At the LDA level, CdI2-type HfS2 (-1% uniaxial strain along [1-100]) (remark: doubtful) shows a CBM effective mass of 0.49 mₑ. According to r2SCAN+D3(BJ)-ATM, AgCd2CCl in No. 74 (Ima2 order) has a CBM effective mass of 0.25 mₑ. At the PW91 level, K2Pb2PSb in No. 156 shows a CBM effective mass of 0.27 mₑ. At the PBEsol level, LiInSn2O6 in No. 146 shows a CBM effective mass of 0.25 mₑ. According to rSCAN, CsPbI3 in No. 140 has a CBM effective mass of 0.19 mₑ. According to LDA, ZrTiN2O in No. 9 (-3% biaxial strain in the (001) plane, other dimensions held) has a CBM effective mass of 1.01 mₑ. According to LDA, Pb2ZrTiO6 in P4/mmm (remark: doubtful) has a CBM effective mass of 0.72 mₑ. According to PBEsol, PbLaScO4 in I4mm (+3% uniaxial strain along [001], other dimensions held) has a CBM effective mass of 0.44 mₑ. At the PBE level, TiGeO4 in Pnc2 shows a CBM effective mass of 1.37 mₑ. According to vdW-DF, Li2BiAsF12 in P-1 (-1% uniaxial strain along [001]) has a CBM effective mass of 2.06 mₑ. According to PBEsol, Ba2ZrTiO6 in P4/mmm (remark: doubtful) has a CBM effective mass of 0.67 mₑ. According to PBE, PbSrTi2O6 in No. 25 (remark: doubtful) has a CBM effective mass of 0.95 mₑ. At the WC level, SrCaO2 in No. 187 (-1% uniaxial strain along [1-100]) (remark: doubtful) shows a CBM effective mass of 0.75 mₑ. When TiO2 (anatase, I41/amd) is measured, the electron mass is 1 m_e (approximate). At the SCAN level, fluorite TiO2 in No. 225 shows a CBM effective mass of 0.81 mₑ. At the optB88-vdW level, GeSi2O6 in C222 shows a CBM effective mass of 0.54 mₑ. According to PBEsol, SrPbZr2O6 in No. 123 (remark: doubtful) has a CBM effective mass of 0.82 mₑ.